Compound  Symmetry  Case  Theory  Cell volume per atom [Å³ per atom]
MgCdZnO3  No. 8  P = 4 GPa  PBEsol  12.8